Simulation summary

a free-standing (001) film of 6 cation layers cut from polar orthorhombic (Pca21) ZrO2, polar axis c, 1×2 cell, with 2 × (OH⁻ added on the positive face and H⁺ added on the negative face), doped with 2 Sm for Zr and 1 O vacancy per 53 Å² cell, dopants in the middle layers by PBEsol on r²SCAN+rVV10 geometries (remark: not checked against measurements; the doped film is only metastable; includes a rearrangement of a face) => solution energy of Sm taking up bixbyite Sm2O3 and giving off monoclinic ZrO2 -0.132 eV per Sm